When WIr2 (Cmcm) is calculated with r2SCAN-L, the density of electronic states g(E) within roughly 0.2 eV on either side of the Fermi level is 0.572 states/eV per atom.
We ran PBEsol+D3 on MgSnO3 (P21/m) (+3% biaxial strain in the (001) plane) and found that its calculated band-gap energy is 1.6 eV. In the lab, MgSnO3 (phase not stated) shows an optical gap of 3.38 eV (film, direct allowed, spray-deposited from 1:1 Mg:Sn solution, annealed at 500 C, Tauc plot).
When PbSiO3 (Pm-3m, cubic) ((001) biaxial strain, ε_∥ = -4.5%, ε_⊥ = 0) is calculated with DFT-HSE06, the calculated band-gap energy is 3.5 eV.
When In5GaN6 (C222, orthorhombic) is calculated with r2SCAN+D3(BJ) (remark: doubtful: the gap is so narrow that the bands may be crossed or inverted), the calculated smallest direct gap is 0.138 eV.
We ran PET-MAD-S 1.6 (machine-learned potential) on Cd2Hg2S3Se (Amm2, orthorhombic) and found that its ΔH_f is -0.5 eV per atom.
We ran DFT (LDA) on BaGa3Al (I4mm, tetragonal) and found that its lowest zone-centre optic mode frequency (negative when imaginary) is 65.23 cm-1.
When Nb3V2Cr (Cmmm, orthorhombic) is calculated with DFT-PBEsol, the density of electronic states g(E) within roughly 0.2 eV on either side of the Fermi level is 1.478 states/eV per atom.
When MnPt2 (Immm) is calculated with optB86b-vdW (remark: not the ground state), the density of electronic states g(E) within roughly 0.2 eV on either side of the Fermi level is 1.159 states/eV per atom, the Fermi-surface average of v_F is 3.392 10⁵ m/s, the spin polarization around the Fermi energy is 41.91 % and the maximum local spin moment is 3.466 Bohr magnetons.
We ran DFT-r2SCAN on SrY2Al9 (R-3m, rhombohedral) and found that its intrinsic resistivity at 300 K is 29 μΩ cm.
When CuIn (P63/mmc, hexagonal) (uniaxial strain ∥ [1-100]: -3%) is calculated with MACE-MPA-0 (machine-learned potential), the energy relative to the unstrained structure is 1.388 meV/atom and the uniaxial stress (+ tensile, − compressive) is -0.818 GPa.
We ran DFT (LDA) on YAsS2 (Cm, monoclinic) and found that its CBM effective mass is 0.44 m₀.
We ran DFT-HSE06 on HgMg2SSe2 (P3m1, trigonal) and found that its ΔH_f is -1.1 eV per atom.
We ran DFT-HSE06 on Al4AsSb3 (P-4m2, tetragonal) and found that its calculated band-gap energy is 1.6 eV.
When CsNa2F3 (Immm, orthorhombic) is calculated with AK13, the ε_∞ (isotropic average) is 1.883 and the static refractive index n(0) averaged over directions is 1.372.
When KLiPdCl6 (P312, trigonal) ((11-20) biaxial strain, ε_∥ = -2.4%, ε_⊥ = 0) is calculated with DFT-r2SCAN (remark: without LO-TO splitting), the highest phonon wavenumber at q = 0 (without LO–TO splitting) is 353 cm-1.
When Sc2AsS (P63/mmc, hexagonal) is calculated with DFT-PBEsol, the elastic modulus C33 is 185.8 GPa, the elastic modulus C44 is 79.49 GPa, the Voigt-Reuss-Hill Poisson ratio ν_VRH is 0.232, the longitudinal acoustic velocity (polycrystalline average) is 6.472 km/s, the transverse elastic wave velocity in the polycrystal is 3.822 km/s and the Debye characteristic temperature from elastic data is 474.8 K.
When alpha-P4S5 is calculated with r2SCAN+D3(BJ), the ΔH_f is -0.3 eV per atom. As measured, P4S5 (P21) has a formation enthalpy of -72.8 kcal/mol, or -0.351 eV/atom (298 K).
We ran DFT-PBEsol on TaTi2CN2 (Cm) and found that its net spin moment is 0.1 μB/atom.
We ran MN15-L on InBiTe2 (R3m, rhombohedral) and found that its CBM effective mass is 0.22 m₀.
When Al4PAs2Sb (P-42m) is calculated with DFT-r2SCAN, the unit-cell parameter a is 5.753 Å, the lattice parameter c is 5.748 Å, the crystallographic density D_x is 3.583 g cm⁻³, the average nearest-neighbor distance is 2.455 Å, the shortest Al nearest-neighbour distance is 2.417 Å and the maximum first-shell bond length around aluminum is 2.597 Å.
We ran DFT-PBEsol on HfFeIrAl (F-43m) (on the lattice of HfFeIrIn) (remark: doubtful; without LO-TO splitting) and found that its highest phonon wavenumber at q = 0 (without LO–TO splitting) is 245 cm-1.
We ran r2SCAN+SOC on HfTiAl2 (P4/mmm, tetragonal) (shear strain of +3% between the [001] and [110] directions) and found that its density of electronic states g(E) within roughly 0.2 eV on either side of the Fermi level is 0.725 states/eV per atom, its Fermi-surface average of v_F is 4.458 10⁵ m/s, its energy relative to the unstrained structure is 5.702 meV/atom and its shear stress τ is 3.496 GPa.
When LaGa3Al4 (P4/mmm) is calculated with r2SCAN+D4, the ΔH_f is -0.3 eV per atom.
When CsAlC2S6 (R-3, rhombohedral) is calculated with DFT-HSE06, the calculated smallest direct gap is 1.915 eV.
When half-Heusler LiZnAs (F-43m, cubic) is calculated with DFT (LDA), the calculated band-gap energy is 0.8 eV. In experiments on it, the band gap is 1.51 eV.
When Ba3HfTi2O9 (P-3m1, trigonal) is calculated with mBEEF, the calculated band-gap energy is 2.6 eV.
We ran DFT-PBEsol on Au5Cu (P-62m, hexagonal) (keeping the Au5Ag lattice) and found that its density of electronic states g(E) within roughly 0.2 eV on either side of the Fermi level is 0.310 states/eV per atom, its ħω_p (directional average) is 7.990 eV, its in-plane Drude plasma frequency is 8.009 eV, its c-axis unscreened plasma energy is 7.952 eV, its product of resistivity and electron mean free path, averaged over directions is 8.979 10⁻¹⁶ Ω m² and its (ρλ)_ab is 8.807 10⁻¹⁶ Ω m².
When Rb2SeCl4IBr (I4mm, tetragonal) is calculated with EV93, the calculated band-gap energy is 1.9 eV.
When SrSnF6 (R-3m, rhombohedral) is calculated with DFT-r2SCAN, the total (electronic + ionic) dielectric constant is 12.
When HfSn2Se6 (R-3, rhombohedral) (+3.6% strain along [11-20], no Poisson relaxation) is calculated with rev-vdW-DF2, the density of electronic states g(E) within roughly 0.2 eV on either side of the Fermi level is 0.314 states/eV per atom, the energy relative to the unstrained structure is 9.166 meV/atom and the uniaxial stress (+ tensile, − compressive) is 2.849 GPa.
When Ga4Al2N4SbP (Cm, monoclinic) (+3% equibiaxial strain in (100)) is calculated with DFT-r2SCAN, the unit-cell parameter a is 5.944 Å, the b-axis length is 10.69 Å, the lattice parameter c is 6.166 Å, the crystallographic density D_x is 4.896 g cm⁻³, the average nearest-neighbor distance is 2.056 Å and the shortest N nearest-neighbour distance is 1.945 Å.
We ran DFT-r2SCAN on Ba2ScO3F (P4/nmm, tetragonal) (uniaxial strain ∥ [001]: -1.6%) (remark: without LO-TO splitting) and found that its highest phonon wavenumber at q = 0 (without LO–TO splitting) is 607 cm-1.